We ran scalar-relativistic CCSD(T) on a neutral Cr atom interacting with a neutral Ag atom in vacuum (lowest electronic state found, relative to the separate atoms) (remark: not checked against measurements) and found that its two-body interaction energy at 2.4 Å separation is -1.288 eV. We ran r2SCAN+rVV10 on an unsupported w-AlN(0001) film (P6_3mc, 6 cation layers) (2×2 cell, with 3 × (OH⁻ added on the positive face and H⁺ added on the negative face) per 33 Å² cell) (remark: not checked against measurements; sensitive to the arrangement of H; the k-mesh can miss a band edge) and found that its EA (bulk band edge, positive polar face) is 0.95 eV and its bulk-based EA of the negatively polarized surface is -0.66 eV. We ran ωB97M-V/SMD//B3LYP-D4 on the aqueous cleavage of the Ge-H bond of GeH(GeH3)2-H (a cluster model of germanium) by water (helped by ethylenediamine) (3 further explicit waters, etchant at 1 mol/L, associative path) (remark: this method missed its lab check; the change with temperature is unreliable; rough, as its top isn't a saddle; ωB97M-V's barriers for Ge and SiGe are far above those from measured etch rates) and found that its largest free energy barrier at 80 °C measured from the reactants or any preceding minimum is 157.8 kJ mol⁻¹ and its common logarithm of the transition-state theory (TST) rate per bond per second in 1 molar etchant at 80 °C is -10.5. When one Sn atom on suspended single-layer 1H-WSe₂ containing one W vacancy (where it lands from above) is calculated with r2SCAN+rVV10 (remark: this method missed its lab check), the height relative to the layer mid-plane (negative below) is 2.94 Å. We ran r2SCAN with semicore states on an O atom (bonded to 1 In, 2 Ga and 1 Zn at 1.86 to 2.57 Å) in In-Ga-Zn oxide (amorphous, 2:2:1 metal atomic ratio) (defect-free, quenched sample 8) (remark: such values missed their lab check; a learned potential made the glass) and found that its ¹⁷O NMR quadrupolar coupling parameter C_Q is 3.97 MHz. We ran ωB97M-V//ωB97X-D3(BJ) on the gas-phase ion-pair formation e⁻ + HfCl3(dmp) → HfCl2(dmp)⁺ + Cl⁻ + e⁻ (dmp: 3-dimethylaminopropyl) (remark: not checked against measurements) and found that its thermodynamic threshold energy at 0 K is 7.00 eV. We ran r²SCAN on a Zn atom (bonded to 4 O at 1.99 to 2.03 Å) in amorphous gallium zinc oxide with an atomic Ga:Zn ratio of 2:1 (defect-free, quenched sample 2) (remark: such values missed their lab check; a learned potential made the glass) and found that its ⁶⁷Zn C_Q is 8.4 MHz and its ηQ is 0.88. We ran r2SCAN+rVV10 on an inhibitor layer of (dimethylamino)trimethylsilane (bound by SiMe3(NMe2) → SiC5H14N* + ½ H2) on pristine Cu(110) (1.08 nm² cell, 0.9 molecules per nm²) and found that its vdW surface coverage fraction is 0.40, its largest pinhole diameter is 6.4 Å and its average height of each molecule's highest atom above the surface is 5.2 Å. When a C dangling bond (backed by three Si) near the interface of SiO2 on the polar faces of 4H-SiC (model 3) (0.9 Å into the 4H-SiC from interface 2, the C face, (000-1), of 4H-SiC against SiO2) is calculated with HSE (remark: one site in one model; this method failed its lab check), the thermodynamic transition level ε(0/-1) relative to the 4H-SiC valence band maximum is 1.96 eV. We ran HSE06 on r2SCAN geometries on an O atom (bonded to 1 In, 1 Ga and 1 Zn at 1.81 to 2.08 Å) in amorphous InGaZnO4 of low density (4.75 g/cm³) (defect-free, quenched sample 1) (remark: such values missed their lab check; a learned potential made the glass) and found that its ¹⁷O NMR quadrupolar coupling parameter C_Q is -4.42 MHz. We ran rev-vdW-DF2 with spin-orbit coupling on a van der Waals heterostructure of monolayer ZrS₂ on polar monolayer Ga₂Se₃ (α-In₂Se₃ structure) (1×1 on 1×1 cells, the polar layer strained to fit, the polar layer's dipole away from ZrS2, which lies on its sixfold side) (remark: not checked against measurements) and found that its VBO (ZrS₂ − polar layer) is -0.699 eV, its ZrS₂ VBM with respect to the vacuum level below the polar layer is -5.349 eV, its CBM offset ΔE_CBM of ZrS₂ referenced to the polar layer is -0.554 eV and its ECB of ZrS₂ on the vacuum scale (zero in the vacuum beneath the polar layer) is -4.297 eV. When a defect pair of a C dopant on an O site and a N dopant on an O site in HfZrO₄ (space group Pc) (polar orthorhombic phase, Hf and Zr in alternate (001) planes, charge +1, on the O site with 2 Hf at 2.12 to 2.24 Å and 2 Zr at 2.15 to 2.26 Å and the O site with 2 Hf at 2.13 to 2.25 Å and 2 Zr at 2.13 to 2.26 Å) is calculated with r²SCAN (remark: such values missed their lab check), the O 1s EB(defective) − EB(pristine) in the initial-state picture for an atom 2.6 Å from the defect centre is 0.18 eV, the initial-state ΔEB(O 1s), defective minus perfect crystal, for a single atom 2.8 Å from the defect centre (lower signed value of 2 site types there) is 0.19 eV, the initial-state ΔEB(O 1s) w.r.t. perfect crystal (one atom at r = 2.8 Å from defect center, higher-valued of 2 site types at this r) is 0.31 eV, the O 1s EB(defective) − EB(pristine) in the initial-state picture for an atom 2.9 Å from the defect centre is 0.11 eV, the O 1s EB(defective) − EB(pristine) in the initial-state picture for an atom 3.0 Å from the defect centre is 0.05 eV and the initial-state ΔBE(O 1s) w.r.t. perfect crystal (one atom at r = 3.1 Å from defect center, 3rd highest value of 3 site types at this r) is 0.05 eV. We ran HSE06 on r2SCAN geometries on an O atom (bonded to 3 In and 1 Ga; 3.61 Å from the defect) at interstitial H (charge -1; as H on metal; nearest metals Ga at 1.6 Å, In at 1.8 Å, Ga at 3.3 Å, In at 3.3 Å and In at 3.5 Å) in amorphous indium gallium oxide with an atomic In:Ga ratio of 1:1 (remark: such values missed their lab check; a learned potential made the glass; usually not the lowest form at this charge; includes a lasting rearrangement of the glass) and found that its ¹⁷O NMR quadrupolar coupling parameter C_Q is 3.55 MHz. We ran HSE06 on r2SCAN geometries on an In atom (bonded to 4 O and 1 H; to 5 O without the defect; 2.41 Å from the defect) at an O vacancy holding one H (charge +1; as H on metal; the missing O was bonded to 3 In and 1 Zn; nearest metals Zn at 1.9 Å, In at 2.1 Å, In at 2.5 Å, In at 2.6 Å and Zn at 3.5 Å) in In-Ga-Zn oxide (amorphous, 2:1:1 metal atomic ratio) (remark: such values missed their lab check, which had only other elements; a learned potential made the glass) and found that its ¹¹⁵In quadrupole coupling C_Q (eQV_zz/h) is 306 MHz. When an O atom (bonded to 1 In, 1 Ga and 2 Zn; 2.80 Å from the defect) at an O vacancy holding one H (charge -1; as H on metal; the missing O was bonded to 1 In, 1 Ga and 1 Zn; nearest metals In at 2.0 Å, Zn at 2.1 Å, Ga at 2.6 Å, Ga at 3.2 Å and Zn at 3.5 Å) in amorphous In-Ga-Zn oxide (In:Ga:Zn = 1:2:1) is calculated with r²SCAN (remark: such values missed their lab check; a learned potential made the glass; metals trap two of the electrons, and in HSE06 such forms are almost never as stable as charge +1; includes a lasting rearrangement of the glass), the ¹⁷O NMR quadrupolar coupling parameter C_Q is 3.41 MHz and the ηQ is 0.57. When a neutral Be atom interacting with a neutral Hg atom in vacuum (lowest electronic state found, relative to the separate atoms) is calculated with scalar-relativistic MP2 (remark: not checked against measurements), the two-body interaction energy at 1.8 Å separation is 2.105 eV, the two-body interaction energy at 2 Å separation is 0.915 eV, the two-body interaction energy at 2.2 Å separation is 0.372 eV, the two-body interaction energy at 2.4 Å separation is 0.132 eV and the two-body interaction energy at 2.6 Å separation is 0.027 eV. When the gas-phase reaction Al(C2H5)2Cl → Al(C2H5)(CH2)Cl + CH3 is calculated with a collision-limit estimate on r2SCAN-D4//PBE0-D3(BJ) with Lindemann falloff (remark: not checked against measurements), the log₁₀ kub (s⁻¹), upper bound at T = 300 °C and p(N₂) = 100 Pa is -9.3. We ran r2SCAN+rVV10 on the reaction O(surface) + 2 HF(g) → 2 F(surface) + H2O(g) on reconstruction of the F-bearing fluorinated (-111) facet of m-HfO₂, with 3.1 O removed per nm² and 2 F put in place of each (1.31 nm² cell) (remark: not checked against measurements; a rebuilt layer, which a real surface needn't reach) and found that its coverage-averaged reaction energy, 0 → this coverage is -1.38 eV and its average reaction energy from 2.3 per nm² to this coverage is -1.23 eV. When S at the Σ3 (110) twist grain boundary in bcc Mo (one solute atom per 0.84 nm²) is calculated with r²SCAN (remark: not checked against measurements), the FS segregation energy with the solute in its most stable site on either fracture surface, substitutional site in bulk Mo as zero (negative = bound) is -4.62 eV. When the gas-phase dissociative electron attachment e⁻ + TeMe → Te⁻ + CH3 is calculated with B2GP-PLYP-D3(BJ)//ωB97X-D3(BJ) (remark: not checked against measurements), the thermodynamic threshold energy at 0 K is 0.35 eV. When the gas-phase reaction AlCl2(NHMe) → AlHCl2 + HN=CH2 is calculated with CCSD(T)//PBE0-D3(BJ) (remark: not checked against measurements), the molar enthalpy of reaction, Δ_rH_m, at 298 K is 194.9 kJ mol⁻¹. We ran r2SCAN+rVV10 on one N2 molecule in silicon (amorphous, hydrogenated, 10 at.% H, cell formula H₁₂Si₁₀₈) (at one cell's lowest site, centred 2.48 Å from the nearest atom of the undisturbed glass, closest contact N to H 2.52 Å, at rest) (remark: a learned potential made the glass; for the intact gas, which may also react with the glass) and found that its highest harmonic frequency of the guest (host atoms fixed) is 2470 1/cm, its 2nd highest harmonic frequency of the guest (host atoms fixed) is 130 1/cm, its 3rd highest harmonic normal-mode frequency of the gas species with the glass network fixed is 120 1/cm, its 4th highest harmonic normal-mode frequency of the gas species with the glass network fixed is 90 1/cm, its 5th highest harmonic normal-mode frequency of the gas species with the glass network fixed is 80 1/cm and its 6th highest harmonic normal-mode frequency of the gas species with the glass network fixed is 70 1/cm. We ran r2SCAN-D4//PBE0-D3(BJ) on the gas-phase reaction Si(NHiPr)(NMe2)3 → Si(NMe2)3 + NHiPr (remark: not checked against measurements) and found that its BDE_298 is 406.2 kJ mol⁻¹. When a freestanding 1.06-nm-diameter nanowire oriented along the [0001] direction of WC (space group P-6m2) (24 atoms per repeat, as W12C12) is calculated with PBEsol on rescaled r2SCAN geometries (remark: functionals differ widely on its moments), the N(EF) is 0.656 states/(eV atom).